monoclinic tantalum trisulfide in P21/m, (20-3) surface by r²SCAN+rVV10 => γ_surf 0.3 J/m^2
Ba3Ti2O7 in I4/mmm by DFT-r2SCAN => mean atomic volume 14 Å3/atom
Hf2ScNaS6 in P-31m, neutral sulfur-site vacancy, in the sulfur-rich limit by DFT-r2SCAN => defect formation enthalpy ΔHf 4.5 eV
SnPdLi2 in F-43m, (110) surface by DFT-r2SCAN (remark: on (110), next to Pd) => DFT-r2SCAN reaction barrier for H2 dissociation starting from the free molecule and clean surface 0.26 eV, DFT-r2SCAN transition-state energy for bond cleavage in H2 0.26 eV
AlCdLiTe3 in C222 by r²SCAN+rVV10 => magnetization M 0.0 μ_B/atom
Cu11Ni4Co in R3m by DFT-r2SCAN => bulk modulus 178 GPa
AlGeTe in R-3m, temperature: 300, carriers: holes, doping: 19 by DFT-r2SCAN => electronic dielectric constant supplied to AMSET 8.9
PtRuTiMg in F-43m, (110) surface by DFT-r2SCAN => workfunction 4.4 eV